Computed values

Crystal  Case  Functional  Remark  Oxygen–gallium bond length to the surface before the kick [Å]  Average intra-group O-H bond length before the kick [Å]  Initial net Bader charge of the group [e]  Bader charge on the kicked O atom before the kick [e]  Average net atomic charge (Bader) per Ga atom bonded to it before the recoil is applied [e]
bare amorphous InGaZnO4 plus 6.0 HCl/nm²  recoil ejection of H2O from the surface, H2O with 1 O-Ga bond to the surface given a translational kick straight out along the normal, its O starting 1.87 Å under the highest atom, in a 1.16 nm² cell at 0 K  r2SCAN meta-GGA  a learned potential made the glass  1.92  1.02  0.03  -1.34  1.90